Relaxed structures from a DFT study of OH adsorbed on fluorinated rutile GeO2(110), with 5.6 terminal F and 5.6 bridging F per nm²

They can include metastable forms and reference structures, such as a clean host or a free molecule. Learned potentials proposed many of the starting structures, and made any amorphous part.

A slab (F24Ge48HO85, net moment 1 μB), relaxed in r2SCAN+rVV10 with the first 78 atoms held:
158
Lattice="10.6193 0 0 3.3333 10.0826 0 0 0 30" pbc="T T F"
F 0.001 0 5
F 2.326 1.68 5
F 4.652 3.361 5
F 6.977 5.042 5
F 9.302 6.722 5
F 11.627 8.402 5
F 6.473 0.841 5.663
F 8.798 2.521 5.663
F 11.123 4.201 5.662
F 2.83 5.882 5.662
F 5.155 7.562 5.662
F 7.481 9.243 5.663
Ge 0 0.001 6.717
Ge 2.326 1.681 6.717
Ge 4.651 3.361 6.717
Ge 6.977 5.042 6.717
Ge 9.302 6.722 6.717
Ge 11.627 8.403 6.717
O 8.725 0.173 6.83
O 4.22 1.508 6.831
O 11.05 1.853 6.83
O 6.546 3.189 6.831
O 2.756 3.534 6.83
O 8.871 4.869 6.831
O 5.082 5.214 6.83
O 11.197 6.55 6.83
O 7.407 6.895 6.83
O 2.903 8.23 6.83
O 9.733 8.575 6.83
O 5.228 9.91 6.83
Ge 5.31 0.001 6.934
Ge 7.635 1.681 6.933
Ge 9.961 3.361 6.933
Ge 1.667 5.042 6.933
Ge 3.992 6.722 6.933
Ge 6.318 8.403 6.933
O 6.473 0.841 8.081
O 8.798 2.521 8.082
O 11.123 4.201 8.081
O 2.829 5.882 8.081
O 5.155 7.562 8.081
O 7.48 9.243 8.081
O 0.001 0 8.687
O 2.326 1.681 8.687
O 4.651 3.361 8.687
O 6.977 5.042 8.687
O 9.302 6.722 8.687
O 11.628 8.402 8.687
Ge 1.163 0.841 9.883
Ge 3.489 2.521 9.883
Ge 5.814 4.201 9.883
Ge 8.139 5.882 9.883
Ge 10.465 7.562 9.883
Ge 12.79 9.243 9.883
O 8.341 0.704 9.957
Ge 6.473 0.841 10.008
O 4.604 0.977 9.957
O 10.666 2.385 9.957
Ge 8.798 2.521 10.009
O 6.93 2.657 9.957
O 2.373 4.065 9.957
Ge 11.123 4.201 10.009
O 9.255 4.338 9.958
O 4.698 5.745 9.957
Ge 2.83 5.882 10.008
O 11.581 6.018 9.957
O 7.023 7.426 9.957
Ge 5.155 7.562 10.008
O 3.287 7.699 9.958
O 9.349 9.106 9.957
Ge 7.481 9.243 10.008
O 5.612 9.379 9.957
O 0 0.001 11.112
O 2.326 1.681 11.112
O 4.651 3.361 11.112
O 6.976 5.042 11.112
O 9.302 6.722 11.112
O 11.627 8.403 11.112
O 6.473 0.841 11.885
O 8.798 2.521 11.885
O 11.123 4.2 11.885
O 2.83 5.88 11.884
O 5.156 7.561 11.884
O 7.481 9.243 11.884
Ge -0.001 -0.001 12.991
O 8.751 0.137 13.038
O 4.194 1.544 13.039
Ge 2.326 1.68 12.987
O 11.077 1.816 13.041
O 6.519 3.225 13.039
Ge 4.651 3.361 12.988
O 2.783 3.497 13.04
O 8.845 4.905 13.039
Ge 6.977 5.041 12.988
O 5.108 5.178 13.039
O 11.171 6.586 13.039
Ge 9.303 6.722 12.987
O 7.434 6.858 13.04
O 2.877 8.265 13.036
Ge 11.629 8.403 12.991
O 9.76 8.539 13.041
O 5.202 9.946 13.039
Ge 5.311 0 13.113
Ge 7.636 1.68 13.113
Ge 9.96 3.36 13.113
Ge 1.666 5.041 13.111
Ge 3.992 6.722 13.109
Ge 6.319 8.403 13.11
O 6.473 0.841 14.308
O 8.797 2.52 14.309
O 11.124 4.203 14.307
O 2.83 5.883 14.307
O 5.154 7.562 14.306
O 7.479 9.243 14.307
O 2.327 1.678 14.913
O 4.651 3.36 14.913
O 6.977 5.041 14.913
O 9.304 6.72 14.912
O 11.635 8.402 14.916
O 3.332 10.076 14.916
Ge 1.161 0.841 16.057
Ge 3.489 2.519 16.061
Ge 5.816 4.198 16.06
Ge 8.141 5.88 16.061
Ge 10.465 7.564 16.057
Ge 12.791 9.241 16.085
O 8.368 0.666 16.171
O 4.577 1.013 16.165
O 10.693 2.353 16.159
O 6.905 2.692 16.164
O 2.401 4.028 16.164
O 9.229 4.375 16.165
O 4.725 5.709 16.162
O 11.559 6.052 16.169
O 7.049 7.388 16.164
O 3.263 7.731 16.179
O 9.371 9.071 16.158
O 5.586 9.41 16.168
Ge 6.473 0.839 16.279
Ge 8.8 2.52 16.279
Ge 11.123 4.201 16.277
Ge 2.83 5.878 16.268
Ge 5.159 7.56 16.267
Ge 7.481 9.243 16.276
F 0.015 0.022 17.327
F 2.327 1.681 17.329
F 4.653 3.362 17.332
F 6.975 5.04 17.331
F 9.301 6.721 17.329
F 11.602 8.396 17.327
F 6.467 0.841 17.994
F 8.799 2.527 17.994
F 11.128 4.201 17.994
F 2.847 5.864 17.995
F 5.168 7.54 17.995
F 7.479 9.239 17.993
H 3.382 7.611 19.211
O 2.793 8.362 19.413

A slab (F24Ge48HO85, net moment 1 μB), relaxed in r2SCAN+rVV10 with the first 78 atoms held:
158
Lattice="10.6193 0 0 3.3333 10.0826 0 0 0 30" pbc="T T F"
F 0.001 0 5
F 2.326 1.68 5
F 4.652 3.361 5
F 6.977 5.042 5
F 9.302 6.722 5
F 11.627 8.402 5
F 6.473 0.841 5.663
F 8.798 2.521 5.663
F 11.123 4.201 5.662
F 2.83 5.882 5.662
F 5.155 7.562 5.662
F 7.481 9.243 5.663
Ge 0 0.001 6.717
Ge 2.326 1.681 6.717
Ge 4.651 3.361 6.717
Ge 6.977 5.042 6.717
Ge 9.302 6.722 6.717
Ge 11.627 8.403 6.717
O 8.725 0.173 6.83
O 4.22 1.508 6.831
O 11.05 1.853 6.83
O 6.546 3.189 6.831
O 2.756 3.534 6.83
O 8.871 4.869 6.831
O 5.082 5.214 6.83
O 11.197 6.55 6.83
O 7.407 6.895 6.83
O 2.903 8.23 6.83
O 9.733 8.575 6.83
O 5.228 9.91 6.83
Ge 5.31 0.001 6.934
Ge 7.635 1.681 6.933
Ge 9.961 3.361 6.933
Ge 1.667 5.042 6.933
Ge 3.992 6.722 6.933
Ge 6.318 8.403 6.933
O 6.473 0.841 8.081
O 8.798 2.521 8.082
O 11.123 4.201 8.081
O 2.829 5.882 8.081
O 5.155 7.562 8.081
O 7.48 9.243 8.081
O 0.001 0 8.687
O 2.326 1.681 8.687
O 4.651 3.361 8.687
O 6.977 5.042 8.687
O 9.302 6.722 8.687
O 11.628 8.402 8.687
Ge 1.163 0.841 9.883
Ge 3.489 2.521 9.883
Ge 5.814 4.201 9.883
Ge 8.139 5.882 9.883
Ge 10.465 7.562 9.883
Ge 12.79 9.243 9.883
O 8.341 0.704 9.957
Ge 6.473 0.841 10.008
O 4.604 0.977 9.957
O 10.666 2.385 9.957
Ge 8.798 2.521 10.009
O 6.93 2.657 9.957
O 2.373 4.065 9.957
Ge 11.123 4.201 10.009
O 9.255 4.338 9.958
O 4.698 5.745 9.957
Ge 2.83 5.882 10.008
O 11.581 6.018 9.957
O 7.023 7.426 9.957
Ge 5.155 7.562 10.008
O 3.287 7.699 9.958
O 9.349 9.106 9.957
Ge 7.481 9.243 10.008
O 5.612 9.379 9.957
O 0 0.001 11.112
O 2.326 1.681 11.112
O 4.651 3.361 11.112
O 6.976 5.042 11.112
O 9.302 6.722 11.112
O 11.627 8.403 11.112
O 6.471 0.844 11.886
O 8.794 2.521 11.885
O 11.13 4.189 11.88
O 2.839 5.868 11.88
O 5.164 7.55 11.876
O 7.484 9.247 11.878
O 8.753 0.132 13.036
Ge 2.328 1.678 12.998
O 11.077 1.814 13.048
Ge 4.654 3.358 13.005
O 8.845 4.902 13.035
Ge 6.978 5.036 13.002
O 11.176 6.584 13.016
Ge 9.308 6.72 12.979
O 7.437 6.851 13.049
O 2.877 8.261 13.017
Ge 11.63 8.399 12.982
O 9.765 8.537 13.036
O 5.203 9.946 13.027
Ge 3.334 10.078 12.98
O 4.201 1.554 13.066
Ge 7.638 1.674 13.116
O 6.508 3.222 13.064
Ge 9.959 3.358 13.119
O 2.797 3.496 13.076
Ge 12.282 5.039 13.103
O 5.106 5.166 13.076
Ge 3.993 6.724 13.101
Ge 6.323 8.403 13.102
Ge 8.649 10.08 13.117
O 6.479 0.841 14.31
O 8.785 2.522 14.306
O 11.123 4.21 14.295
O 2.817 5.895 14.291
O 5.144 7.578 14.281
O 7.484 9.237 14.287
O 2.32 1.646 14.925
O 7.011 5.02 14.94
O 9.356 6.712 14.897
O 11.646 8.383 14.91
O 3.323 10.046 14.902
O 4.668 3.341 15.092
Ge 1.132 0.799 16.047
Ge 8.199 5.897 16.034
O 4.577 0.947 16.128
O 10.675 2.327 16.123
Ge 3.448 2.452 16.123
O 2.381 4.01 16.115
Ge 5.868 4.232 16.145
O 9.274 4.365 16.146
O 4.747 5.738 16.055
O 7.076 7.395 16.097
Ge 10.493 7.559 16.069
O 9.396 9.052 16.15
Ge 12.783 9.228 16.068
O 8.362 0.661 16.16
O 6.915 2.696 16.226
Ge 2.844 5.86 16.223
O 11.59 6.049 16.213
Ge 5.171 7.558 16.243
O 3.258 7.712 16.198
O 5.579 9.375 16.151
Ge 6.469 0.824 16.28
Ge 8.808 2.515 16.287
Ge 11.137 4.174 16.276
Ge 7.492 9.214 16.267
F 2.142 1.534 17.347
F 9.36 6.744 17.322
F 11.637 8.404 17.346
F 13.915 10.045 17.329
F 7.224 5.197 17.371
F 4.014 2.788 17.768
F 6.462 0.816 17.997
F 8.835 2.51 18.005
O 5.388 4.167 18.018
F 11.16 4.159 17.995
F 3.036 5.705 17.96
F 5.211 7.455 17.967
F 7.484 9.194 17.985
H 4.65 4.814 18.201

A slab (F24Ge48HO85, net moment 1 μB), relaxed in r2SCAN+rVV10 with the first 78 atoms held:
158
Lattice="10.6193 0 0 3.3333 10.0826 0 0 0 30" pbc="T T F"
F 0.001 0 5
F 2.326 1.68 5
F 4.652 3.361 5
F 6.977 5.042 5
F 9.302 6.722 5
F 11.627 8.402 5
F 6.473 0.841 5.663
F 8.798 2.521 5.663
F 11.123 4.201 5.662
F 2.83 5.882 5.662
F 5.155 7.562 5.662
F 7.481 9.243 5.663
Ge 0 0.001 6.717
Ge 2.326 1.681 6.717
Ge 4.651 3.361 6.717
Ge 6.977 5.042 6.717
Ge 9.302 6.722 6.717
Ge 11.627 8.403 6.717
O 8.725 0.173 6.83
O 4.22 1.508 6.831
O 11.05 1.853 6.83
O 6.546 3.189 6.831
O 2.756 3.534 6.83
O 8.871 4.869 6.831
O 5.082 5.214 6.83
O 11.197 6.55 6.83
O 7.407 6.895 6.83
O 2.903 8.23 6.83
O 9.733 8.575 6.83
O 5.228 9.91 6.83
Ge 5.31 0.001 6.934
Ge 7.635 1.681 6.933
Ge 9.961 3.361 6.933
Ge 1.667 5.042 6.933
Ge 3.992 6.722 6.933
Ge 6.318 8.403 6.933
O 6.473 0.841 8.081
O 8.798 2.521 8.082
O 11.123 4.201 8.081
O 2.829 5.882 8.081
O 5.155 7.562 8.081
O 7.48 9.243 8.081
O 0.001 0 8.687
O 2.326 1.681 8.687
O 4.651 3.361 8.687
O 6.977 5.042 8.687
O 9.302 6.722 8.687
O 11.628 8.402 8.687
Ge 1.163 0.841 9.883
Ge 3.489 2.521 9.883
Ge 5.814 4.201 9.883
Ge 8.139 5.882 9.883
Ge 10.465 7.562 9.883
Ge 12.79 9.243 9.883
O 8.341 0.704 9.957
Ge 6.473 0.841 10.008
O 4.604 0.977 9.957
O 10.666 2.385 9.957
Ge 8.798 2.521 10.009
O 6.93 2.657 9.957
O 2.373 4.065 9.957
Ge 11.123 4.201 10.009
O 9.255 4.338 9.958
O 4.698 5.745 9.957
Ge 2.83 5.882 10.008
O 11.581 6.018 9.957
O 7.023 7.426 9.957
Ge 5.155 7.562 10.008
O 3.287 7.699 9.958
O 9.349 9.106 9.957
Ge 7.481 9.243 10.008
O 5.612 9.379 9.957
O 0 0.001 11.112
O 2.326 1.681 11.112
O 4.651 3.361 11.112
O 6.976 5.042 11.112
O 9.302 6.722 11.112
O 11.627 8.403 11.112
O 6.469 0.839 11.898
O 8.789 2.516 11.891
O 11.126 4.204 11.885
O 2.838 5.889 11.894
O 5.155 7.563 11.899
O 7.48 9.243 11.897
Ge 0 0 12.984
Ge 2.326 1.682 12.982
Ge 4.65 3.362 12.987
Ge 6.976 5.042 12.985
Ge 9.302 6.724 12.982
Ge 11.627 8.404 12.986
Ge 5.307 -0.001 13.124
O 8.75 0.139 13.06
O 4.193 1.547 13.064
Ge 7.625 1.674 13.118
O 11.073 1.823 13.052
O 6.519 3.224 13.064
Ge 9.953 3.356 13.076
O 2.78 3.502 13.053
O 8.848 4.901 13.054
Ge 1.681 5.053 13.089
O 5.108 5.178 13.063
O 11.173 6.583 13.056
Ge 3.997 6.726 13.13
O 7.435 6.856 13.062
O 2.876 8.266 13.064
Ge 6.318 8.403 13.12
O 9.76 8.538 13.061
O 5.2 9.95 13.064
O 6.476 0.843 14.338
O 8.805 2.528 14.324
O 11.124 4.2 14.29
O 2.822 5.871 14.34
O 5.155 7.561 14.335
O 7.481 9.243 14.331
O 10.61 0.017 14.938
O 2.316 1.7 14.937
O 4.637 3.372 14.947
O 6.985 5.032 14.941
O 9.31 6.713 14.937
O 11.628 8.399 14.942
Ge 1.176 0.825 16.075
Ge 3.493 2.509 16.09
Ge 5.81 4.207 16.087
Ge 11.129 4.206 16.135
Ge 8.124 5.906 16.076
Ge 10.455 7.575 16.084
Ge 12.793 9.241 16.084
O 8.376 0.684 16.227
O 4.582 1.013 16.194
O 10.702 2.371 16.228
Ge 8.792 2.514 16.242
O 6.919 2.7 16.223
O 9.252 4.379 16.235
O 4.716 5.71 16.211
O 11.537 6.03 16.233
O 7.044 7.396 16.19
O 3.257 7.734 16.2
O 9.373 9.076 16.199
O 5.587 9.411 16.182
Ge 6.468 0.84 16.302
O 2.358 4.022 16.271
Ge 2.831 5.891 16.307
Ge 5.154 7.565 16.295
Ge 7.479 9.245 16.291
F 0.009 0.012 17.366
F 2.333 1.653 17.367
F 4.644 3.36 17.371
F 6.989 5.049 17.369
F 9.29 6.727 17.37
F 11.625 8.398 17.367
F 6.485 0.855 18.026
F 8.889 2.598 18.036
F 2.789 5.88 18.035
F 5.15 7.568 18.017
F 7.476 9.248 18.013
O 10.805 4.231 18.224
H 10.04 3.566 18.347
F 1.213 3.594 18.972

A slab (F24Ge48HO85, net moment 1 μB), relaxed in r2SCAN+rVV10 with the first 78 atoms held:
158
Lattice="10.6193 0 0 3.3333 10.0826 0 0 0 30" pbc="T T F"
F 0.001 0 5
F 2.326 1.68 5
F 4.652 3.361 5
F 6.977 5.042 5
F 9.302 6.722 5
F 11.627 8.402 5
F 6.473 0.841 5.663
F 8.798 2.521 5.663
F 11.123 4.201 5.662
F 2.83 5.882 5.662
F 5.155 7.562 5.662
F 7.481 9.243 5.663
Ge 0 0.001 6.717
Ge 2.326 1.681 6.717
Ge 4.651 3.361 6.717
Ge 6.977 5.042 6.717
Ge 9.302 6.722 6.717
Ge 11.627 8.403 6.717
O 8.725 0.173 6.83
O 4.22 1.508 6.831
O 11.05 1.853 6.83
O 6.546 3.189 6.831
O 2.756 3.534 6.83
O 8.871 4.869 6.831
O 5.082 5.214 6.83
O 11.197 6.55 6.83
O 7.407 6.895 6.83
O 2.903 8.23 6.83
O 9.733 8.575 6.83
O 5.228 9.91 6.83
Ge 5.31 0.001 6.934
Ge 7.635 1.681 6.933
Ge 9.961 3.361 6.933
Ge 1.667 5.042 6.933
Ge 3.992 6.722 6.933
Ge 6.318 8.403 6.933
O 6.473 0.841 8.081
O 8.798 2.521 8.082
O 11.123 4.201 8.081
O 2.829 5.882 8.081
O 5.155 7.562 8.081
O 7.48 9.243 8.081
O 0.001 0 8.687
O 2.326 1.681 8.687
O 4.651 3.361 8.687
O 6.977 5.042 8.687
O 9.302 6.722 8.687
O 11.628 8.402 8.687
Ge 1.163 0.841 9.883
Ge 3.489 2.521 9.883
Ge 5.814 4.201 9.883
Ge 8.139 5.882 9.883
Ge 10.465 7.562 9.883
Ge 12.79 9.243 9.883
O 8.341 0.704 9.957
Ge 6.473 0.841 10.008
O 4.604 0.977 9.957
O 10.666 2.385 9.957
Ge 8.798 2.521 10.009
O 6.93 2.657 9.957
O 2.373 4.065 9.957
Ge 11.123 4.201 10.009
O 9.255 4.338 9.958
O 4.698 5.745 9.957
Ge 2.83 5.882 10.008
O 11.581 6.018 9.957
O 7.023 7.426 9.957
Ge 5.155 7.562 10.008
O 3.287 7.699 9.958
O 9.349 9.106 9.957
Ge 7.481 9.243 10.008
O 5.612 9.379 9.957
O 0 0.001 11.112
O 2.326 1.681 11.112
O 4.651 3.361 11.112
O 6.976 5.042 11.112
O 9.302 6.722 11.112
O 11.627 8.403 11.112
O 6.472 0.841 11.885
O 8.798 2.521 11.885
O 11.122 4.202 11.885
O 2.828 5.883 11.884
O 5.155 7.564 11.884
O 7.481 9.244 11.884
Ge 0 0.001 12.988
O 8.751 0.137 13.039
O 4.194 1.545 13.041
Ge 2.326 1.682 12.987
O 11.076 1.817 13.038
O 6.519 3.225 13.038
Ge 4.652 3.363 12.991
O 2.783 3.498 13.038
O 8.844 4.906 13.042
Ge 6.975 5.041 12.991
O 5.107 5.179 13.036
O 11.17 6.586 13.04
Ge 9.301 6.722 12.987
O 7.433 6.858 13.039
O 2.876 8.266 13.039
Ge 11.627 8.403 12.988
O 9.759 8.539 13.038
O 5.202 9.947 13.04
Ge 5.31 0.001 13.113
Ge 7.635 1.681 13.113
Ge 9.96 3.361 13.113
Ge 1.666 5.041 13.111
Ge 3.992 6.722 13.109
Ge 6.319 8.403 13.11
O 6.473 0.841 14.308
O 8.797 2.521 14.309
O 11.125 4.201 14.308
O 2.831 5.881 14.307
O 5.155 7.561 14.306
O 7.481 9.24 14.307
O 10.618 0.002 14.913
O 2.324 1.684 14.912
O 4.652 3.369 14.916
O 6.968 5.043 14.917
O 9.3 6.724 14.913
O 11.626 8.403 14.913
Ge 1.161 0.843 16.061
Ge 3.489 2.521 16.057
Ge 5.811 4.204 16.085
Ge 8.139 5.88 16.058
Ge 10.463 7.564 16.062
Ge 12.787 9.246 16.06
O 8.366 0.67 16.165
O 4.577 1.008 16.157
O 10.693 2.349 16.165
O 6.902 2.695 16.171
O 2.398 4.034 16.169
O 9.232 4.373 16.159
O 4.722 5.714 16.181
O 11.554 6.057 16.164
O 7.044 7.392 16.171
O 3.26 7.736 16.162
O 9.374 9.069 16.165
O 5.584 9.417 16.161
Ge 6.47 0.842 16.279
Ge 8.797 2.523 16.279
Ge 11.122 4.202 16.277
Ge 2.826 5.883 16.271
Ge 5.153 7.567 16.265
Ge 7.48 9.244 16.276
F 10.618 0 17.331
F 2.324 1.679 17.329
F 4.637 3.337 17.325
F 7 5.048 17.329
F 9.302 6.723 17.33
F 11.629 8.404 17.332
F 6.47 0.835 17.994
F 8.803 2.522 17.995
F 11.123 4.207 17.994
F 2.822 5.903 17.997
F 5.135 7.594 17.995
F 7.474 9.243 17.993
H 4.795 5.96 19.241
O 5.094 5.045 19.396
